compound, space group, system, functional, remark, result
PdReSe4, P3m1, at 0.5 GPa, LDA (VWN), -, density of states within about 0.2 eV of the Fermi level 0.735 states/eV per atom; spin polarisation near the Fermi level 49.91 %; largest spin moment on one atom 0.623 μB
ZnGePAs, "R3m, No. 160", -, PBE, -, density of states within about 0.2 eV of the Fermi level 0.226 states/eV per atom; mean Fermi velocity 4.320 10⁵ m/s
thallium gallium telluride, "P4/mmm, No. 123", -, r2SCAN, -, density of states within about 0.2 eV of the Fermi level 0.562 states/eV per atom; mean Fermi velocity 5.082 10⁵ m/s
In2O, Pn-3m, -, PBEsol, -, density of states within about 0.2 eV of the Fermi level 0.518 states/eV per atom
cadmium indium germanide CdInGe, "F-43m, No. 216", -, r2SCAN, -, density of states within about 0.2 eV of the Fermi level 0.544 states/eV per atom; mean Fermi velocity 8.688 10⁵ m/s
tantalum aluminum carbide Ta5Al2C3, "R-3m, No. 166", -, optB88-vdW, -, density of states within about 0.2 eV of the Fermi level 0.196 states/eV per atom
nickel germanide, "P213, No. 198", -, PBEsol, -, density of states within about 0.2 eV of the Fermi level 0.443 states/eV per atom
SiIn, I-4m2, -, PBEsol, -, density of states within about 0.2 eV of the Fermi level 0.467 states/eV per atom; mean Fermi velocity 10.51 10⁵ m/s
Pt3S2Se4, "Cm, No. 8", -, r²SCAN+rVV10, doubtful, density of states within about 0.2 eV of the Fermi level 0.132 states/eV per atom
LiCdAuSn, F-43m, on the lattice of LiInAuSn, optB88-vdW, -, density of states within about 0.2 eV of the Fermi level 0.290 states/eV per atom
Ti-Co-Cu-Ni compound TiCoCuNi, "P4mm, No. 99", -, LDA, doubtful, density of states within about 0.2 eV of the Fermi level 0.759 states/eV per atom; mean Fermi velocity 1.618 10⁵ m/s
Sc-Hf compound ScHf3, "P63/mmc, No. 194", uniaxial strain ε = +1.6% along [0001], r2SCAN, -, density of states within about 0.2 eV of the Fermi level 0.685 states/eV per atom
zirconium platinum silicide ZrPtSi4, "Amm2, No. 38", -, r2SCAN, -, density of states within about 0.2 eV of the Fermi level 0.430 states/eV per atom
MnP-type iron arsenide, "Pnma, No. 62", -, WC, doubtful, density of states within about 0.2 eV of the Fermi level 0.285 states/eV per atom
Fe-Mn compound Fe3Mn, "Pm-3m, No. 221", -, LDA, doubtful, density of states within about 0.2 eV of the Fermi level 1.563 states/eV per atom; mean Fermi velocity 3.023 10⁵ m/s
Au-Ag-Sn compound AuAg2Sn3, "Fmm2, No. 42", -, PBE, -, density of states within about 0.2 eV of the Fermi level 0.352 states/eV per atom
D022 TaGa3, -, -, LDA, -, density of states within about 0.2 eV of the Fermi level 0.181 states/eV per atom
Ni-Ag-Al compound NiAgAl6, "P-6m2, No. 187", -, PBE, -, density of states within about 0.2 eV of the Fermi level 0.507 states/eV per atom
L10 PtZn, P4/mmm, -0.5% biaxial strain in the (001) plane, PBE, -, "density of states within about 0.2 eV of the Fermi level 0.228 states/eV per atom; mean Fermi velocity 11.01 10⁵ m/s; energy relative to the unstrained cell 0.425 meV/atom; mean in-plane stress, positive in tension -0.726 GPa"
WMo, Pmmm, -3% biaxial strain in the (100) plane, PW91, -, density of states within about 0.2 eV of the Fermi level 0.572 states/eV per atom
MoP, P63/mmc, -, LDA, -, density of states within about 0.2 eV of the Fermi level 0.433 states/eV per atom; mean Fermi velocity 5.962 10⁵ m/s
ScCd2SbO6, "Fm-3m, No. 225", -, PBE, doubtful, density of states within about 0.2 eV of the Fermi level 0.040 states/eV per atom
SnPb2SiGe4, "Amm2, No. 38", -, LDA, "doubtful: the average over energy may be far from the value at the Fermi level itself, and can even change the other way", density of states within about 0.2 eV of the Fermi level 0.060 states/eV per atom
Ti2SiGe, "C2/m, No. 12", -, RPBE, -, density of states within about 0.2 eV of the Fermi level 0.519 states/eV per atom
chromium cadmium telluride CrCdTe2, "R3m, No. 160", -, SCAN, -, density of states within about 0.2 eV of the Fermi level 0.465 states/eV per atom; mean Fermi velocity 3.808 10⁵ m/s; spin polarisation near the Fermi level 100 %; largest spin moment on one atom 3.593 μB
rock-salt scandium antimonide, -, -, LDA, -, density of states within about 0.2 eV of the Fermi level 0.188 states/eV per atom; mean Fermi velocity 6.403 10⁵ m/s
Rh-Al compound Rh3Al4, "Cm, No. 8", -, PBEsol, -, density of states within about 0.2 eV of the Fermi level 0.374 states/eV per atom
HfSTe, "R3m, No. 160", -, PBE+D3(BJ), -, density of states within about 0.2 eV of the Fermi level 0.211 states/eV per atom; mean Fermi velocity 4.538 10⁵ m/s
Pd4SiGe, "P-6m2, No. 187", at 9 GPa, PBEsol, -, density of states within about 0.2 eV of the Fermi level 0.447 states/eV per atom
AgAl, R-3m, "-3% uniaxial strain along [1-100], other dimensions held", PW91, -, density of states within about 0.2 eV of the Fermi level 0.324 states/eV per atom
sodium bismuth ruthenium oxide NaBiRu2O6, "P4mm, No. 99", -, revTPSS, -, density of states within about 0.2 eV of the Fermi level 0.552 states/eV per atom; spin polarisation near the Fermi level -12.88 %
Nb-V compound NbV, "Cmmm, No. 65", +2.25% [100]/[001] shear strain, PBEsol, -, density of states within about 0.2 eV of the Fermi level 1.496 states/eV per atom; mean Fermi velocity 4.212 10⁵ m/s; energy relative to the unstrained cell -0.272 meV/atom; shear stress -0.030 GPa